Simulation summary

crystal	space group	case	method	remark	result	experiment
KMo3S3	P63/m	-	GGA-PBEsol	-	magnetic moment per atom 0.00 Bohr magnetons per atom	-
IrAsSe	Pmn21	-	r2SCAN with spin-orbit coupling	-	spin splitting at the bottom of the conduction band with the r2SCAN meta-GGA 1 meV; VBM spin splitting (r2SCAN) 106 meV; r²SCAN conduction-band-edge Rashba constant 0.09 eV Å; r2SCAN VBM valley splitting 0.000 meV	-
RbLiCl2	P3121	-	TASK	-	calculated direct–fundamental bandgap difference (TASK) 0.04 eV	-
Cs2WO4	R3m	-	r²SCAN	without LO-TO splitting	ω_max(Γ) 940 cm^-1	-
PbI2	I41/amd	-	r²SCAN	-	high-frequency dielectric constant 6.81	PbI2 (P-3m1): electronic permittivity 6.1 (in the basal plane, infrared reflectivity)
CsTaWO6	P41	-	r²SCAN	-	volume per atom 15.6 Å³/atom	-
NaTa(BO3)2	R-3	gap: G0W0, wavelength: 589, thickness: 500	G0W0 from r2SCAN	-	calculated G0W0 band gap used for the scissor correction of the spectrum 6.76 eV	-
SrHfN2	P4/nmm	-	r2SCAN, averaged at 300 K	-	⟨mh*⟩ 0.70 mₑ	-
ordered In1.5Al0.5Se3	Pm	-	r2SCAN+rVV10	-	calculated minimum direct energy gap 1.18 eV	-
PTeI	P3m1	-	optB86b-vdW	-	volume per atom 29.5 Å³/atom	-
Na3Sc(BO3)2	P-3	-	r²SCAN	without LO-TO splitting	ω_max(Γ) 1233 cm^-1	-
SrHI	P4/nmm	-	r2SCAN+rVV10	-	volumetric mass density 4.61 g/cc; energy above the convex hull of competing phases -45 meV/atom; cohesive energy per atom 3.30 eV atom⁻¹	density 4.43 g/cm³ (PbClF type, 298 K)